DFT results

bare Ru(0001) slab, reaction [C2H5O]* + Ru(EtCp)2 → EtCp* + [C2H5O]Ru(EtCp) (Ru(EtCp)2 = bis(ethylcyclopentadienyl)ruthenium) at a full inhibitor layer of ethanol (bound by EtOH → C2H5O* + ½ H2; 5.7 per nm²), less one molecule per cell,, in-plane cell area 1.57 nm² / r2SCAN+rVV10 (remark: not checked against measurements; the separated products may be too high) / reaction energy (from the separated reactants to the separated products): 1.78 eV
near-interfacial V_O defect with one H atom added, a-HfO₂ on a-SiO₂, depth in a-HfO₂ = 0.3 Å, relative to interface 1 / HSE (remark: one site in one model; a lower structure may be missing; not checked against measurements) / passivation reaction energy (negative if exothermic) exchanging atoms with H2 molecules (Fermi level at mid-gap of amorphous HfO2): -0.54 eV
gas-to-solid reaction forming one MoSi₂(s) from MoBr₄(g) and 8 SiH₂I₂(g), with 4 SiI₄(g), 2 SiBr₂(g) and 8 H₂(g) as by-products / optB88-vdW//rev-vdW-DF2 (remark: this method missed its lab check, putting depositions too far uphill) / electronic reaction energy: -0.77 eV / reaction free energy with each gas at 1 bar (200 °C): -3.05 eV / reaction free energy with each gas at 1 bar (300 °C): -3.46 eV / reaction free energy with each gas at 1 bar (400 °C): -3.88 eV
a-InGaZnO₄ (low density, 5.24 g/cc), O atom (bonded to 1 In and 2 Ga; 3.19 Å from the defect) at interstitial H (charge -1; as H on metal; nearest metals Ga at 1.5 Å, Zn at 2.7 Å, Ga at 2.8 Å, Ga at 3.0 Å and In at 3.0 Å) / r²SCAN (remark: not checked against measurements; a learned potential made the glass; usually not the lowest form at this charge; without the cell's charged background, about 0.2 eV higher per unit of positive charge; with the core hole its sign may differ) / initial-state O 1s binding-energy shift (relative to its element's mean in the defect-free film): -0.08 eV / initial-state O 1s binding-energy shift (relative to the same atom without the defect): -0.18 eV
gaseous LaCl3(PH3)⁻, doublet, anion of: trichloro(phosphine)lanthanum / ωB97X-D3(BJ) / Hirshfeld charge on the La atom: 0.24 e / least positive Hirshfeld charge on one Cl atom: -0.44 e / most positive Hirshfeld charge on one Cl atom: -0.41 e / Hirshfeld charge on the phosphine ligand: 0.02 e / Hirshfeld spin population on the La atom: 0.81 / Hirshfeld spin population on each Cl atom: 0.01
a-In₂O₃, In atom (bonded to 4 O at 2.01 to 2.06 Å), defect-free, melt-quenched sample 4 / LAK on r2SCAN geometries (remark: such values missed their lab check, which had only other elements; a learned potential made the glass) / quadrupole coupling C_Q of ¹¹⁵In: 101 MHz
gaseous InH3(SMe2)⁺, doublet, in loosely held pieces, cation of: (dimethyl sulfide)trihydridoindium / ωB97X-D3(BJ) (remark: DFT may falsely share the charge between the ion's pieces) / zero-point energy: 2.551 eV
the 180° domain wall on (010) in polar orthorhombic (Pca21) HfO2, with the tetragonal pattern reversed and the polar layers shifted by half a cell, strained across the polar axis by +1.5% along a and 0% along b / HSE06 on r2SCAN+rVV10 geometries (remark: not checked against measurements) / wall energy: 435 mJ/m² / barrier for the whole wall to move one step (with oxygen staying in its cation tetrahedron): 215.0 mJ/m²